Computed values

Calculations on NH3 adsorbed on Ir(111) with a precoverage of 7.8 CO nm⁻² (supercell area of 1.03 nm²) with rev-vdW-DF2 yield a Bader charge on the adsorbate (net) of 0.23 e, a change in work function due to adsorption of -0.43 eV and a largest harmonic frequency of the adsorbed species of 3440 cm-1.
With rev-vdW-DF2, we obtain for Rh(acac)3 adsorbed on Rh(211) precovered with 0.6 CH3 per nm² (1.78 nm² cell, acac: acetylacetonate) a Bader charge on the adsorbate (net) of -0.11 e, a change in work function due to adsorption of -1.24 eV and a largest harmonic frequency of the adsorbed species of 3112 cm-1.
With rev-vdW-DF2, we obtain for SiH3 adsorbed on Co/Si-terminated CoSi(100) precovered with 3.4 CO per nm² (1.17 nm² cell) a Bader charge on the adsorbate (net) of 0.09 e, a change in work function due to adsorption of -0.07 eV and a largest harmonic frequency of the adsorbed species of 2109 cm-1.